Calculated properties

revTPSS run on Ni17B8 (space group Fm-3m) finished: density = 7.78 g/cm³, states at Fermi level = 0.41 per eV per atom
r2SCAN meta-GGA run on KNa2Cu2AgP2 (space group P2/c) finished: density = 3.85 g/cm³, energy above competing phases = 1 meV/atom, cohesive energy = 2.97 eV/atom